DFT results

Within r2SCAN+rVV10, O-site Cl in anti-ThCr2Si2-type BiLa$_2$O$_2$ (1-in-10 replacement) is found to have a substitution energy E$_{sub}$ of 3.14 eV.
Within rev-vdW-DF2, the (010) surface of CuAl2Se3I in Cm (7.8 Å film) is found to have an ionization energy of 5.17 eV.
Sb$_2$Se$_2$S in Cm, #8 was studied in r2SCAN+D3(BJ), where its cell volume per atom equals 26.1 Å^3/atom.
ZrSb in Cmcm was studied in DFT-PBEsol, where its cell volume per atom equals 22.9 Å^3/atom.
PdNbGe in Pnma, #62 was studied in MS1, where its near-Fermi-level density of states (DOS, window half-width ≈ 0.4 eV) equals 0.549 states/eV per atom.
Within DFT (r2SCAN), ordered Cd$_{0.6}$Hg$_{0.4}$S$_{0.2}$Te$_{0.8}$ in R3m, #160 is found to have a unit-cell parameter a of 4.550 Å and a unit-cell edge length c of 55.67 Å.
a (110)-oriented YSrO surface in C2/m, #12 (film thickness 7.8 Å) was studied in DFT (r2SCAN), where its near-Fermi-level density of states (DOS, window half-width ≈ 0.2 eV) equals 0.771 states/eV per atom.
Within HISS, the (100) surface of SnGe in P21 (12.6 Å film, hydrogen-capped) is found to have a calculated band-gap energy of 1.28 eV.
Within DFT-PBEsol, a neutral Co-on-Si antisite in CoAlSi in P21/m (36-atom cell) (remark: doubtful: the average over energy may be far from the value at the Fermi level itself, and can even change the other way) is found to have a near-Fermi-level density of states (DOS, window half-width ≈ 0.4 eV) of 0.498 states/eV per atom.
Within DFT-PBEsol, PtSnS$_2$Te$_2$ in Imm2, #44 is found to have a near-Fermi-level density of states (DOS, window half-width ≈ 0.4 eV) of 0.280 states/eV per atom.
Pd-site Au in Ag$_3$PdBa$_4$ in Pmm2, #25 (1-in-4 replacement) was studied in DFT (r2SCAN), where its near-Fermi-level density of states (DOS, window half-width ≈ 0.4 eV) equals 0.686 states/eV per atom.
Rh substituting for V in A15 V3Au in Pm-3n (1 in 24) was studied in rMS-RPBEl (remark: doubtful: it includes the strain energy of another functional's geometry), where its substitution energy E$_{sub}$ equals -0.58 eV.
A neutral missing Mo atom (next to 4 Mo and 4 Ta) in Mo$_3$Ta$_2$ in R$\bar{3}$m, #166 (supercell of 35 atoms, under tantalum-rich conditions) was studied in hybrid DFT (HSE06) (remark: doubtful: it includes the strain energy of another functional's geometry), where its energy of formation equals 4.31 eV.
CuAuPt$_2$ in P6$_3$/mmc, #194 was studied in DFT-PBEsol, where its formation energy equals -0.06 eV atom⁻¹.
Nb$_2$Ta in I4/mmm, #139 was studied in MACE-MPA-0 (machine-learned potential), where its C11 equals 228.0 GPa, its C12 equals 136.4 GPa, its C13 equals 136.3 GPa, its C33 equals 236.7 GPa and its C44 equals -1.00 GPa.
Mo$_4$NbTa$_2$Ti in R$\bar{3}$m, #166 was studied in rev-vdW-DF2, where its near-Fermi-level density of states (DOS, window half-width ≈ 0.4 eV) equals 0.993 states/eV per atom.
Within DFT-PBEsol, Ag-site In in Al$_5$AgCo$_4$ in P4/mmm, #123 (1-in-4 replacement) is found to have a near-Fermi-level density of states (DOS, window half-width ≈ 0.4 eV) of 0.468 states/eV per atom.
Within r2SCAN+rVV10, a neutral N vacancy (site 1 of 4) in Sc7AlN8 in P2/m (32-atom cell, from the pure elements) (remark: doubtful: it includes the strain energy of another functional's geometry) is found to have an energy of formation of 4.34 eV.
Within DFT-PBEsol, a (110)-oriented PdPtFe$_3$Mn surface in Pmm2, #25 (film thickness 4.3 Å) is found to have a work function φ of 4.80 eV.
Ni$_3$La$_2$Si$_2$ in C2/m, #12 was studied in DFT (LDA), where its near-Fermi-level density of states (DOS, window half-width ≈ 0.2 eV) equals 0.722 states/eV per atom.
Zn$_3$Cd$_3$S$_2$Se$_4$ in Pm, #6 was studied in DFT (r2SCAN), where its unit-cell parameter a equals 7.108 Å, its b lattice parameter equals 4.091 Å, its unit-cell edge length c equals 10.13 Å, its theoretical density equals 5.149 g/cm^3, its mean nearest-neighbor separation equals 2.458 Å and its ∠(a, c) of the conventional cell equals 90.26 degrees.
Within rev-vdW-DF2, Bi-site Sb in tetradymite-type Bi$_2$Te$_2$Se in R$\bar{3}$m, #166 (1-in-14 replacement) (remark: doubtful: it includes the strain energy of another functional's geometry) is found to have a substitution energy E$_{sub}$ of 0.29 eV.
CaPd2Au4 in I4/mmm was studied in vdW-DF2, where its near-Fermi-level density of states (DOS, window half-width ≈ 0.4 eV) equals 0.340 states/eV per atom.
ZrP2O6F2 in P-3 was studied in DD-RSH-CAM, where its calculated widest DOS gap near the Fermi level E$_F$ equals 8.612 eV and its calculated gap between the highest occupied and lowest unoccupied levels equals 8.612 eV.
A neutral missing Cl atom (4-fold site) in a sheet of ZnLiCl$_3$ (40-atom host supercell) was studied in DFT (r2SCAN), where its net spin magnetic moment per cell equals 1 Bohr magnetons and its highest spin magnetic moment among all atomic sites equals 0.227 Bohr magnetons.
A neutral missing Mg atom (site 1 of 2) in Zn$_4$Mg$_2$S$_5$Se in Cm, #8 (36-atom host supercell) was studied in DFT-PBEsol (remark: doubtful: the moment doesn't fit the electron count, so bands are partly filled on this k-mesh), where its net spin magnetic moment per cell equals 0.999 Bohr magnetons and its highest spin magnetic moment among all atomic sites equals 0.155 Bohr magnetons.
Within DFT-PBEsol, a neutral As-on-Si antisite (site 1 of 2) in Y8Si5As in I-4 (28-atom cell) is found to have a near-Fermi-level density of states (DOS, window half-width ≈ 0.4 eV) of 0.617 states/eV per atom.
Ta-site In in 3R-tantalum diselenide in R3m, #160 (In doping level: 8.33%) was studied in HSE06+D3(BJ) (remark: doubtful: the cells may differ in a second way, such as a distortion that only some of them made, so their differences needn't come from the stated change), where its near-Fermi-level density of states (DOS, window half-width ≈ 0.4 eV) equals 0.291 states/eV per atom.
A neutral missing O atom (site 1 of 8) in Fe$_4$La$_3$CaO$_{12}$ in Pm, #6 (40-atom host supercell) was studied in hybrid DFT (HSE06), where its near-Fermi-level density of states (DOS, window half-width ≈ 0.4 eV) equals 0.007 states/eV per atom, its net spin magnetic moment per cell equals 40 Bohr magnetons and its highest spin magnetic moment among all atomic sites equals 4.168 Bohr magnetons.
A neutral missing Ta atom in WV$_3$Ta$_2$ in R$\bar{3}$m, #166 (24-atom host supercell) was studied in DFT (r2SCAN), where its average displacement of first-nearest-neighbor atoms away from the defect site equals 0.018 Å and its largest displacement magnitude among host-lattice atoms equals 0.112 Å.
Within PET-OMat-S (machine-learned potential), NiFeSn$_2$Zr$_2$ in P42$_1$2, #90 is found to have a cell volume per atom of 18.1 Å^3/atom.
Within hybrid DFT (HSE06), a (010)-oriented Ti$_2$ScN$_2$ surface in Immm, #71 (film thickness 8.2 Å) is found to have a near-Fermi-level density of states (DOS, window half-width ≈ 0.2 eV) of 0.309 states/eV per atom.